DFT results

crystal	symmetry	case	theory	static dielectric constant ε_0
GeSe2O6	P21/c	+1% biaxial strain in the (100) plane	r²SCAN	7.3